At the AM05 level, Ni$_{2}$Ge in P6$_{3}$/mmc shows a density of states within about 0.2 eV of the Fermi level of 0.617 states/eV per atom. At the LDA level, HfZr$_{2}$S$_{6}$ in P$\bar{3}$m1 shows a lattice constant a of 4.653 Å, a lattice constant c of 8.572 Å, a density of 5.717 g/cm³, a mean distance to the nearest neighbour of 2.513 Å, a shortest distance from Hf to its first shell of neighbours of 2.496 Å and a longest distance from Hf to its first shell of neighbours of 2.705 Å. According to PBEsol, Mg$_{14}$CuCoO$_{16}$ in P4/mmm has a density of 4.012 g/cm³, a mean distance to the nearest neighbour of 2.083 Å, a lattice constant a of 8.437 Å, a lattice constant c of 4.179 Å and a mean distance from the Co site to its 6 nearest neighbours of 2.096 Å. At the PET-OMat-S (machine-learned potential) level, beta-Ge3N4 in P63/m (+1% biaxial strain in the (0001) plane) shows a volume of 13 Å³ per atom. At the PET-OMat-S (machine-learned potential) level, TaVC$_{2}$ in R$\bar{3}$m shows a volume of 10 Å³ per atom. At the PBEsol level, ZrN in P6$_{3}$/mmc (keeping the NbN lattice) shows a density of states within about 0.2 eV of the Fermi level of 0.329 states/eV per atom and a mean Fermi velocity of 6.269 10⁵ m/s. At the PBE level, NiPtAgAl in P4mm shows a density of states within about 0.2 eV of the Fermi level of 0.453 states/eV per atom, a mean Fermi velocity of 5.227 10⁵ m/s, a shear modulus (Hill average) of 41.54 GPa, a Young's modulus (Hill average) of 113.8 GPa, an elastic constant C11 of 164.5 GPa and an elastic constant C12 of 132.9 GPa. According to PBE, PtNi$_{3}$Ge$_{2}$Si$_{2}$ in P4mm (under biaxial strain of -1% in the (001) plane) has a density of states within about 0.2 eV of the Fermi level of 0.322 states/eV per atom, an energy relative to the unstrained cell of 2.018 meV/atom and a mean in-plane stress, positive in tension of -2.451 GPa.